Crystal  Space group  System  Method  Result
monoclinic Hf₃S₄  No. 12  (001)-oriented surface, 5.6 Å film  PBE  DOS near EF (about ±0.2 eV) 0.353 states/eV per atom
Al2MnCu  P4/mmm  (110) surface, 4.0 Å film  PBEsol  magnetization M 0.78 μB/atom
AlF₄Li  -  (110) film, about 9 Å thick, with Br for the outermost F  r2SCAN  calculated minimum direct energy gap 5.286 eV
orthorhombic HfO₆Pb₂Ti  No. 25  -  LDA  calculated largest gap near EF 2.292 eV; calculated gap between the highest occupied and lowest unoccupied levels 2.292 eV